First-principles data

r2SCAN meta-GGA predicts that Ba2Ir2S5 [P1] has a mass per unit volume of 5.53 g/cm3, a formation energy ΔE_cp relative to the most competing phases of 125 meV per atom and an E_coh per atom of 4.92 eV atom⁻¹.